NaLiH4O2BrI [Pm], at 2 GPa by HSE06 → calculated smallest direct gap 5.096 eV
Ca3O9W2 [R-3m, No. 166] by r²SCAN → formation energy -2.8 eV per atom
AlO4W [Cmmm, No. 65] by HSE06 (remark: doubtful: it includes the strain energy of another functional's geometry) → formation energy -2.5 eV per atom
C3TaTi5 [R3, No. 146] by rSCAN → calculated band gap 0.0 eV
Al2Cu3Y [P6/mmm, No. 191] by PET-OMat-S (machine-learned potential) → volume 16 Å³ per atom
AgGa5S4Se4 [P-42m] by HSE06 → density 4.481 g/cm³, mean distance to the nearest neighbour 2.364 Å, lattice constant a 5.377 Å, lattice constant c 11.54 Å, mean distance from Ga to its 4 nearest neighbours 2.357 Å
Br2Se2Zr [C2/m, No. 12] by HSE06+D3 → lowest optical phonon at the zone centre (negative if imaginary) 49.54 cm⁻¹
I6MgRbSb [P312, No. 149], at 4 GPa by BEEF-vdW (remark: without LO-TO splitting) → highest zone-center phonon 229 cm⁻¹
Au2BeSiTe4 [I-4, No. 82] by PET-OMat-S (machine-learned potential) (remark: without LO-TO splitting) → highest zone-center phonon 417 cm⁻¹
AsAuCs2 [Cmcm, No. 63], -0.75% biaxial strain in the (001) plane by LDA (remark: doubtful: it relaxed to a cell whose proportions differ from the given one's by over 8%) → volume 32 Å³ per atom
Ge7Si [P-4m2, No. 115], at 2 GPa by DD-RSH-CAM → calculated band gap 0.8 eV
AsFNa2Sr [P4/mmm, No. 123] by r²SCAN → electron effective mass 0.19 electron masses